DFT results

Within r2SCAN+rVV10, KAg2ReBr8 (P-1) is found to have a mean Bader charge (K) of 0.87 e, a mean Bader charge (Ag) of 0.58 e, a mean Bader charge (Re) of 1.48 e and a mean Bader charge (Br) of -0.44 e.